DFT results

When Ir2Rh3Al5 (space group P4/mmm) is calculated with WC, the density of electronic states g(E) within roughly 0.2 eV on either side of the Fermi level is 0.262 states/eV per atom.